Calculated properties

sulvanite Cu3S4V was studied in r2SCAN meta-GGA (remark: without LO-TO splitting), where its highest Γ-point phonon frequency equals 452 1/cm.